DFT results

Formula, Space group, Theory, Result
tetragonal ErBi2O4Br, "P4/mmm, No. 123", r2SCAN shifted to the HSE06 gap, refractive index at long wavelengths 2.27; electronic permittivity 5.16; refractive index at 589 nm 2.36; birefringence at long wavelengths 0.084; birefringence at 589 nm 0.085; onset of direct absorption at 1 per μm 3.06 eV
Cs2Zn3NpF12, R-3m, DFT (r2SCAN), electron density of states mass 24 m_e; effective density of conduction states at 300 K 3e+21 per cm³; distance to the next conduction band of its spin 0.24 eV; distance to the conduction bottom of the other spin 0.77 eV; hole density of states mass 20 m_e; effective density of valence states at 300 K 2.2e+21 per cm³
RbAg2NbBr8, P-1, hybrid DFT (HSE06), calculated least direct gap 0.75 eV; calculated band gap with spin-orbit coupling 0.74 eV; calculated least direct gap with spin-orbit coupling 0.74 eV
tetragonal LaMg2Si2, "I4/mmm, No. 139", DFT (r2SCAN), elastic constant (C11) 135 GPa; elastic constant (C12) 35.3 GPa; elastic constant (C13) 40.1 GPa; elastic constant (C33) 122 GPa; elastic constant (C44) 43.6 GPa; elastic constant (C66) 56.2 GPa